formula  space group  system  theory  remark  result
β-Ga2O3  C2/m  Be on Ga's site next to S on O's site, charge +1, on the Ga site with 4 O at 1.84 to 1.87 Å and the O site with 3 Ga at 1.84 to 1.94 Å, atom: Be with 3 O at 1.60 to 1.65 Å and 1 S at 2.14 Å, part of the defect  r²SCAN ΔSCF  such values missed their lab check, which had only other elements; functionals differ on Be's initial-state shifts  initial-state part of the Be 1s shift (relative to Be on Ga's site at charge -1) 0.68 eV; final-state (screening) part of the Be 1s shift (relative to Be on Ga's site at charge -1) -0.22 eV
4H-CSi  -  complex of substitutional beryllium on the silicon site and substitutional germanium on the silicon site (BeSi–GeSi), 4H polytype, charge -2, on the Si site with 4 C at 1.89 to 1.90 Å, atom: Be with 4 C at 1.87 to 1.92 Å, part of the defect  r²SCAN ΔSCF  such values missed their lab check, which had only other elements; functionals differ on Be's initial-state shifts  initial-state part of the Be 1s shift (relative to Be on Si's site at charge -2) -0.08 eV; final-state (screening) part of the Be 1s shift (relative to Be on Si's site at charge -2) 0.01 eV